Computed values

Q: What does r2SCAN give for a neutral missing Ge atom (V_Ge) (5-fold site) in Sr₂Au₄ZnGe₃ (P-4m2, no. 115) (cell size N_atoms = 30)?
A: The mean radial displacement of the defect's first coordination shell (positive outward) is -0.043 Å and the maximum displacement of a host atom from its unrelaxed position is 0.312 Å.

Q: What does r2SCAN give for a neutral P-on-Al antisite (P_Al) (site 2 of 3) in Ga₃Al₃PAs₅ (P1, no. 1) (cell size N_atoms = 24)?
A: The mean radial displacement of the defect's first coordination shell (positive outward) is 0.043 Å and the maximum displacement of a host atom from its unrelaxed position is 0.086 Å.

Task: estimate the r2SCAN result for a neutral Ni-on-Si antisite (Ni_Si) (site 2 of 2) in Zr₂NiSi₃ (Fmmm, no. 69) (cell size N_atoms = 24).
Answer: mean radial displacement of the defect's first coordination shell (positive outward) -0.048 Å and maximum displacement of a host atom from its unrelaxed position 0.094 Å

Q: What does r2SCAN give for a neutral Ag vacancy in Au2Ag (I41/amd) (24-atom cell)?
A: The mean radial displacement of the defect's first coordination shell (positive outward) is -0.042 Å and the maximum displacement of a host atom from its unrelaxed position is 0.083 Å.